Computed values

| compound | symmetry | theory | resistivity times mean free path along worst axis [×10⁻¹⁶ Ω m²] |
|---|---|---|---|
| LaRu$_2$Al$_2$B (lanthanum ruthenium aluminum boride) | P4/mmm | r²SCAN | 27.5 |
| Ti$_6$CP$_2$ | P$\bar{6}$2m | r²SCAN | 36.2 |
| Y2Pd4Ga3Sn | P-4m2 | r²SCAN | 26.5 |
| Hf3NbRu2 | P4/mmm | r²SCAN | 19.3 |